Calculated properties

Crystal, Method, Initial-state Zr-H bond length for the ligand that is lost [angstrom], Σ(Wiberg-Mayer bond orders) to the leaving ligand, Relaxed stretching force constant of the bond being broken [N/m], Bader fragment charge of the leaving ligand before dissociation [e], Unrelaxed electronic dissociation energy [kJ mol⁻¹]
gas-phase reaction ZrHCl3 → ZrCl3 + H, PBE0-D3(BJ), 1.824, 0.87, 175, -0.49, 301
gas-phase reaction ZrH(NMe2)3 → Zr(NMe2)3 + H, PBE0-D3(BJ), 1.895, 0.79, 138, -0.60, 329